Calculated properties

Sr3Ga4 intermetallic (Immm, no. 71)
functional: PBEsol
wavenumber of the lowest-lying optical phonon at the Brillouin zone centre (negative if imaginary): 55.96 cm-1